Simulation summary

A Co-for-B substitution (Co_B) in c-boron phosphide (defect charge +1, spin moment 1 μB, 1×10²⁰ defects per cm³, phonon-electron scattering not included) was studied in r²SCAN + T-matrix and Boltzmann transport (remark: this method missed its lab check on dopants that give free carriers; leaves out scattering by the defect's spin or reorientation; rough, as its spin state depends on the k-points), where its average mass-only phonon-defect scattering rate at 1.5 THz equals 0.090 ns⁻¹, its average mass-only phonon-defect scattering rate at 2 THz equals 0.31 ns⁻¹, its average mass-only phonon-defect scattering rate at 3 THz equals 2.1 ns⁻¹, its average mass-only phonon-defect scattering rate at 4 THz equals 11 ns⁻¹, its average mass-only phonon-defect scattering rate at 6 THz equals 190 ns⁻¹ and its average mass-only phonon-defect scattering rate at 8 THz equals 85 ns⁻¹. Within PBEsol (partly with r²SCAN force constants) + T-matrix and Boltzmann transport, V on In's site in ZnInGaO4 (space group R3m) (ordered model, charge +2, no free-carrier scattering, 1e20 defects/cm³) (remark: the same calculation in r2SCAN missed its lab check on dopants that give free carriers; the change in the bonds probably reaches beyond the atoms calculated; the real, disordered material conducts heat much less well) is found to have an average mass-only phonon-defect scattering rate at 0.5 THz of 0.0051 ns⁻¹, an average mass-only phonon-defect scattering rate at 1 THz of 0.076 ns⁻¹, an average mass-only phonon-defect scattering rate at 1.5 THz of 0.41 ns⁻¹, an average mass-only phonon-defect scattering rate at 2 THz of 0.92 ns⁻¹, an average mass-only phonon-defect scattering rate at 3 THz of 10 ns⁻¹ and an average mass-only phonon-defect scattering rate at 4 THz of 19 ns⁻¹.